amorphous In-Ga mixed oxide with a molar In-to-Ga ratio of 2:1, O atom (bonded to 1 In and 2 Ga; 3.42 Å from the defect) at an O vacancy (charge +2; the missing O was bonded to 2 In and 2 Ga; nearest metals Ga at 2.3 Å, Ga at 2.3 Å, In at 2.4 Å, In at 2.4 Å and In at 3.6 Å)
functional: DFT-r2SCAN
remark: not checked against measurements; a learned potential made the glass; without the cell's charged background, about 0.2 eV higher per unit of positive charge; with the core hole its sign may differ
O 1s binding energy shift in the initial-state approximation, relative to the O mean in the pristine film: 0.64 eV
initial-state O 1s core-level binding energy shift relative to the same atom in the defect-free structure: 0.37 eV

β-Si$_{3}$N$_{4}$(0001) with 6.0 NH$_{2}$/nm² and 6.0 NH/nm², band of the antisymmetric Si-N stretch of NH2 bonded to two Si (one mode per cell) at the reacting site after the step N-H* + MoF6 → N-MoF5* + HF, cell area 1.5 nm²
functional: DFT-PBEsol
remark: not checked against measurements; other bonds also changed, which the equation doesn't show; the product may have lower forms; less sure, as it couples to atoms that were held
infrared intensity I$_{⊥}$ (per cell, field perpendicular to the surface plane): 1.5 km/mol

4H-SiC:Be (P63mc, 1.56% of Si sites, [Be] = 7.6×10²⁰ cm⁻³), uncharged dopants in a regular array, each on a hexagonal site next to 4 carbon atoms, r2SCAN lattice as before doping, 3m symmetry at the dopant, SOC ignored
functional: DFT-r2SCAN
remark: not checked against measurements; another form is close in energy, and other methods may prefer it; its carriers are neither clearly free nor bound
E$_{C}$(doped) − E$_{C}$(undoped) with the host cores aligned: 0.075 eV
conduction-band-edge spectral weight after doping: 99 %
proportion of the CBM wavefunction residing on Be: 0.1 %
CBM spin splitting (minority − majority): 0.007 eV

bare Ge(100), with buckled dimers (p(2×2)), C atom (bonded to 3 H and N; one of 2 alike) of intact adsorbed HNMe2, coverage 0.78 per nm²
functional: HSE06 ΔSCF on r2SCAN+rVV10 geometries
remark: not checked against measurements
C 1s core-level shift (CLS) vs. C bonded to 3 H and N in gas-phase HNMe2: -0.30 eV

wurtzite Al0.75Sc0.25N with Zn on 8.33% of the cation sites and Ti on 8.33% of the cation sites, stress-free, one quasi-random Al28Sc12Ti4Zn4N48 cell, lowest unconstrained path found for polarization reversal in 48 formula units
functional: HSE06 on r2SCAN+rVV10 geometries
remark: not checked against measurements
barrier height for polarization switching: 63.0 meV per formula unit

MgZn7Se8 (F-43m), interstitial Ti, an ordered alloy
functional: DFT-HSE06
remark: a lower state may be missing; less sure for a partly filled d or f shell; the host's gap may be too narrow; this method missed its lab check
(+/2+) defect level above the top of the valence band: 1.66 eV
(+/2+) defect level below the bottom of the conduction band: 0.84 eV

reaction Co(tmeda)Cl2* → Co(CH3N(CH3)CH2CHN(CH3)CH3)Cl2* + H* on Si-terminated CoSi2(111) precovered with 8.1 H per nm², 1.49 nm² cell, tmeda: tetramethylethylenediamine
functional: harmonic transition-state theory on optB88-vdW//rev-vdW-DF2
remark: the same calculation in rev-vdW-DF2 missed its lab check on clean surfaces' barriers; an adsorbed state may be short-lived; it may split as it lands; the layer has a lower arrangement that the search missed; the barrier may be too low, as DFT didn't follow the whole path; may be too fast, as any rise to the separated fragments isn't counted
log10 of the forward rate coefficient in s⁻¹ at 200 °C: -5.2
log10 of the forward rate coefficient in s⁻¹ at 300 °C: -1.8
log10 of the forward rate coefficient in s⁻¹ at 400 °C: 0.7

a-La$_{2}$Si$_{2}$O$_{7}$, reaction La-O + HBr → La-Br + H-O of one molecule with one La-O bond, one 2.41 Å bond, chosen for its low-lying saddle point, between the attacked La (bonded to 7 O) and the leaving O (bonded to 1 Si and 2 La, at 97° and 121° to the bond)
functional: r2SCAN on r2SCAN+rVV10 geometries
remark: the same calculation in r2SCAN+rVV10 missed its lab check on reaction energies; a learned potential made the glass; other bonds change too; the search is unsure in glasses with a metal; the molecule falls apart with no barrier; the attacked bond doesn't fully break
reaction energy ΔE referenced to the isolated molecule and the bare glass, negative if favorable: -1.01 eV

amorphous Ga$_{2}$O$_{3}$, O atom (neighbours Ga at 1.83 Å (which has 4 O), Ga at 1.86 Å (4 O), Ga at 1.96 Å (6 O); 3.93 Å from the defect) at an O vacancy with one H 2.4 Å away (charge -1; as H on metal; the missing O was bonded to 4 Ga; the metals nearest to the vacant site are Ga at 1.2 Å, Ga at 1.5 Å, Ga at 3.2 Å, Ga at 3.4 Å and Ga at 3.4 Å)
functional: r2SCAN ΔSCF
remark: not checked against measurements; a learned potential made the glass; metals trap two of the electrons; without the cell's charged background, about 0.2 eV higher per unit of positive charge
O 1s binding energy relative to the average for oxygen in the defect-free film: -0.55 eV

amorphous In$_{2}$O$_{3}$, In atom (bonded to 5 O and 1 H; to 6 O without the defect; 2.28 Å from the defect) at an O vacancy holding one H (charge +1; as H on metal; the missing O was bonded to 4 In; nearest metals In at 2.2 Å, In at 2.3 Å, In at 2.3 Å, In at 2.6 Å and In at 3.9 Å)
functional: LAK on r2SCAN geometries
remark: such values missed their lab check, which had only other elements; a learned potential made the glass
¹¹⁵In C_Q: -218 MHz

Au(001)/BaTiO$_{3}$(001)/SrRuO$_{3}$(001) capacitor, listed top to bottom, with SrO-ended SrRuO$_{3}$ and tetragonal P4mm BaTiO$_{3}$, in short circuit, 17 cation planes terminated by TiO$_{2}$, cubic perovskite SrRuO$_{3}$ and fcc Au electrodes strained to the film, abrupt, single domain, P pointing away from the top electrode
functional: TASK on r2SCAN+rVV10 geometries
remark: the same calculation in HSE06 missed its lab check; sensitive to the k-mesh; a band edge is near the Fermi level in r2SCAN+rVV10, so carriers may spill into the film
electron barrier height for polarization directed away from the interface: 0.29 eV
n-type SBH (polarization into the interface): 0.27 eV
hole injection barrier at the electrode from which the polarization points away: 2.33 eV
Φ$_{p}$ (P pointing toward the interface): 2.36 eV

amorphous In-Ga-Zn-O (In:Ga:Zn = 2:1:2), O atom (bonded to 4 Zn; 3.47 Å from the defect) at an O vacancy holding one H (charge -1; as H on metal; the missing O was bonded to 1 Ga and 3 Zn; nearest metals Zn at 1.7 Å, Ga at 2.1 Å, Zn at 2.5 Å, Zn at 2.8 Å and In at 2.8 Å)
functional: HSE06 on r2SCAN geometries
remark: such values missed their lab check; a learned potential made the glass; it may ionize in a larger cell; metals trap two of the electrons, and in HSE06 such forms are almost never as stable as charge +1
C_Q(¹⁷O): 2.30 MHz

dissociation of adsorbed SiH$_{2}$I$_{2}$ into adsorbed SiH$_{2}$I and adsorbed I on the Si-terminated (10$\bar{1}$2) surface of TaSi$_{2}$ precovered with 6.5 I per nm², surface cell area 1.53 nm²
functional: r2SCAN+rVV10//rev-vdW-DF2
remark: not checked against measurements; the surface itself rearranges; an adsorbed state may be short-lived; it may split as it lands; the layer rearranges into a higher form than its reference, and a lower one may exist; the search may have missed a lower arrangement of the layer
reaction energy with each species adsorbed separately: 1.55 eV

aqueous cleavage of the Sn-O bond of Sn(CH3)(OH)2-OSn(OH)2CH3 (a cluster model of a tin-oxo resist) by HO2⁻ (keeping its O-O bond), 3 additional explicit waters, etchant concentration 1 mol L⁻¹, via initial coordination of the entering ligand to the metal, not the lowest route located
functional: r2SCAN-D4/SMD//B3LYP-D4
remark: this method missed its lab check; the metal has fewer neighbors than in many solids, so may react far more easily than its film; the metal may hold too few waters; ωB97M-V's barriers on metals are below measured ones; forms with a further bridge, which can be much lower, were left out
maximum Gibbs energy rise from the reactants or any minimum to a later transition state at 25 °C: 27.8 kJ mol⁻¹

Q³ α-cristobalite SiO$_{2}$(101) surface (4.9 SiOH nm⁻²), band of the symmetric C-H stretch of CH3 bonded to N (6 modes per cell) at the reacting site before the step O-Mo(NMe2)3* → O-MoH(NMe2)2* + MeN=CH2 (earlier: Mo(NMe2)4 binds at O-H and loses NMe2 as HNMe2), cell area 1.6 nm²
functional: rev-vdW-DF2
remark: not checked against measurements
infrared intensity I$_{⊥}$ (per cell, field perpendicular to the surface plane): 72 km/mol

gas-phase dissociative ionization e⁻ + SbH(iPr)2 → Sb(iPr)2⁺ + H + 2 e⁻
functional: CCSD(T)//ωB97X-D3(BJ)
remark: not checked against measurements
0 K thermochemical limit for the reaction: 9.96 eV

conversion of the ring species cyclo[CCCH$_{2}$CHCCHCHCH]* to cyclo[CCCHCHCCHCHCH]* with release of H* onto Rh(100)
functional: harmonic transition-state theory on RPBE//rev-vdW-DF2
log10 of the forward rate coefficient in s⁻¹ at 200 °C: 3.1
log10 of the forward rate coefficient in s⁻¹ at 300 °C: 4.9
log10 of the forward rate coefficient in s⁻¹ at 400 °C: 6.1
log10 k$_{b}$ (s⁻¹ per site, unit coverages) at 300 °C: 5.2

Al8SbAs7 (F-43m), Zr on Al's site, an ordered alloy, on the 16e site with 4 As neighbours at a mean 2.48 Å
functional: DD-RSH-CAM
remark: less sure for a partly filled d or f shell; this method missed its lab check
(0/+) defect level above the top of the valence band: 1.16 eV
(0/+) defect level below the bottom of the conduction band: 0.62 eV

gallium phosphide (GaP) (F$\bar{4}$3m), P-site O impurity at the Lomer edge dislocation with Ga core, Burgers vector 1/2⟨110⟩, line along ⟨110⟩, glide plane (001), core structure: 5/7 ring, one defect per 15.4 Å of line
functional: HSE06 on r2SCAN geometries
remark: the same calculation in r2SCAN missed its lab check in Si; includes the potential of a charged line, which depends on the cell; the crystal between the cell's cores is strongly sheared
dislocation binding energy of the defect with charge +1, positive if attractive: 1.90 eV

metathesis reaction MoO(CH$_{3}$)Cl$_{3}$ + Al(CH$_{3}$)$_{3}$ → MoO(CH$_{3}$)$_{2}$Cl$_{2}$ + Al(CH$_{3}$)$_{2}$Cl in the gas phase
functional: ωB97M-V//ωB97X-D3(BJ)
Eckart tunneling coefficient of the highest-lying transition state at 100 °C: 1
Eckart tunneling coefficient of the highest-lying transition state at 200 °C: 1
Eckart tunneling coefficient of the highest-lying transition state at 300 °C: 1
Eckart tunneling coefficient of the highest-lying transition state at 400 °C: 1

wurtzite GaN (P63mc), Cd on Ga's site next to Ge on Ga's site, charge +1, spin 1/2, about C1 symmetry, nucleus: N with 3 Ga at 1.90 to 1.93 Å and 1 Cd at 2.13 Å, 3.54 Å from the atom with the most spin
functional: DFT-HSE06
¹⁴N Fermi contact hyperfine constant: 2.35 MHz
dipolar hyperfine coupling T of ¹⁴N (A∥ = A$_{iso}$ + 2T): 3.80 MHz
¹⁴N nuclear quadrupole coupling constant: 0.61 MHz
η$_{EFG}$: 0.72
net spin within the atom's Voronoi cell: 0.071 electrons
N$_{s}$↑ − N$_{s}$↓ in the atom's PAW sphere: 0.002 electrons

the gas-phase abstraction Ti(N(CH3)2)2Cl2 + O → Ti(CH3NCH2)(N(CH3)2)Cl2 + OH
functional: transition-state theory with Eckart tunneling on PBE0-D3(BJ)//ωB97X-D3(BJ)
remark: not checked against measurements; in ωB97M-V at 300 °C it's limited by collisions, so only an upper bound; overstated, as the saddle lies below the reactants; the pair may be trapped as a complex
log10(k$_{∞}$/cm³ molecule⁻¹ s⁻¹) at 100 °C: -9.2
log10(k$_{∞}$/cm³ molecule⁻¹ s⁻¹) at 200 °C: -9.2
log10(k$_{∞}$/cm³ molecule⁻¹ s⁻¹) at 300 °C: -9.1
log10(k$_{∞}$/cm³ molecule⁻¹ s⁻¹) at 400 °C: -9.1

amorphous Ga-Zn mixed oxide with a molar Ga-to-Zn ratio of 1:2, Ga atom (bonded to 4 O at 1.81 to 1.86 Å), pristine, quenched model 4
functional: LAK on r2SCAN geometries
remark: such values missed their lab check; a learned potential made the glass
⁷¹Ga quadrupole coupling constant (C_Q): 12.3 MHz

otherwise H-covered diamond(001)-2×1, reaction NH3(g) → NH2* + H* (dissociative adsorption) at the two atoms of one dimer (bare C and bare C), 1.01 nm² surface cell
functional: r2SCAN+rVV10
zero-point energy correction to the activation energy from the adsorbed state: 0.05 eV
ZPE(TS) − ZPE(separated reactants): 0.08 eV
zero-point vibrational energy (ZPVE) correction to the adsorption energy of the reactant before it reacts: 0.03 eV
zero-point correction to ΔE$_{rxn}$, from the separated reactants to the product: 0.15 eV